Calculated properties

layered hexagonal (held flat) Al0.67Sc0.33N with B on 16.7% of the cation sites, clamped to the wurtzite phase's (0001) plane at 0% biaxial strain, one quasi-random Al24Sc16B8N48 cell; r2SCAN+rVV10; V per cation 21.20 Å3; unit-cell c/a ratio 1.469; in-plane film stress, averaged over the two in-plane directions (tensile > 0) -9.4 GPa
H-covered Si(111), reaction H* + H* → H2(g) (recombinative desorption) at two neighbouring top atoms (Si-H and Ge-H), 1.15 nm² cell; r2SCAN+rVV10; transition-state interatomic distance of the H–H bond made in the reaction 0.83 angstrom; R(Si-H) in the transition-state geometry, bond broken 2.16 angstrom; R(Ge-H) in the transition-state geometry, bond broken 2.22 angstrom; ν$_i$(TS), lower bound 458 cm⁻¹
Ca-doped antipolar orthorhombic Pbca Hf$_{0.5}$Zr$_{0.5}$O$_2$ with 3.12% Ca on the cation sites and 1.56% charge-compensating O vacancies on the O sites, clamped to the polar phase's (111) plane at +1% biaxial strain, in its own lowest orientation, one quasi-random Zr16Hf15CaO63 cell; HSE06 on r2SCAN+rVV10 geometries (remark: not checked against measurements); highest occupied electronic level measured from that of the polar Pca2_1 film, with energies lined up at the anions -0.09 eV; ΔE$_{CBM}$ vs polar Pca21 film (anion alignment) 0.23 eV
amorphous In-Ga-Zn oxide (In:Ga:Zn = 4:2:3), O atom (bonded to 3 In and 1 Zn; 3.81 Å from the defect) at an O vacancy (charge 0; the missing O was bonded to 1 In, 1 Ga and 1 Zn; nearest metals Ga at 1.6 Å, Zn at 1.7 Å, In at 2.3 Å, In at 3.0 Å and Zn at 3.1 Å); r²SCAN (remark: not checked against measurements; a learned potential made the glass; with the core hole its sign may differ); initial-state O 1s core-level shift (CLS) from the mean O binding energy in the defect-free film -0.24 eV; initial-state O 1s core-level shift (CLS) from the same atom's binding energy in the pristine structure 0.09 eV
hydrogenated a-SiCN containing 39 atom % H (Si$_{36}$N$_{22}$C$_{28}$H$_{54}$ supercell), reaction Si-CH3 + NH3 → Si-NH2 + CH4 of one molecule with one Si-CH3 bond, at one 1.87 Å bond picked as typical, with the attacked Si bonded to 2 N and 2 C, and the leaving C to 3 H and 1 Si at angles of 110°, 111° and 113° to the bond; r2SCAN on r2SCAN+rVV10 geometries (remark: the same calculation in r2SCAN+rVV10 missed its lab check on reaction energies; the glass is a bond-switching model); reaction energy E$_{rxn}$ (w.r.t. the isolated molecule and bare glass, by-product outgassed, negative if downhill) -0.80 eV
Lu$_5$Ni$_2$In$_4$ [No. 55], r2SCAN structure, axes c < a < b; r2SCAN+SOC + Boltzmann transport with a constant mean free path (remark: the same calculation in r2SCAN missed its lab check; so anisotropic that a polycrystal's value can lie far from the mean); ordinary R$_H$ (B ∥ a, B → 0, 295 K) -1.83 ×10⁻¹⁰ m³/C; ordinary R$_H$ at 295 K (H ∥ b, low-field limit, negative if electron-like) 1.16 ×10⁻¹⁰ m³/C; low-field ordinary R$_H$ (295 K, H ∥ c) -9.95 ×10⁻¹⁰ m³/C; 295 K ordinary Hall coeff. (low field, avg. over directions, − for electrons, + for holes) -3.54 ×10⁻¹⁰ m³/C
atomic H coadsorbed with 6.2 preadsorbed Br atoms per nm² on Mo(110), 1.12 nm² cell; rev-vdW-DF2 (remark: this method missed its lab check on clean surfaces); ΔE$_f$ (vs. H$_2$(g)) -0.63 eV; ΔE$_{ads}$ relative to the clean surface (positive = weaker adsorption) 0.07 eV
bare Ru(0001) surface, MoCl5 adsorbed on a full inhibitor layer of acetic acid (bound by AcOH → C2H3O2* + ½ H2; 7.6 per nm²), 1.57 nm² cell; optB88-vdW//r2SCAN+rVV10 (remark: not checked against measurements; the adsorbed precursor is ionized, so this holds only at about one per cell); E$_{ads}$ of the molecule (negative = bound) -1.56 eV